Calculated properties

With vdW-DF2, we obtain for Si replacing Sn (Si_Sn) in NiAs-type PtSn (substituted fraction x = 1/24) an average DOS within approximately ±0.4 eV of the Fermi level of 0.457 states/eV per atom. Calculations on the (110) surface of Sr2MgAu in P4/mmm (10.8 Å film) with DFT-LDA yield a workfunction of 2.83 eV.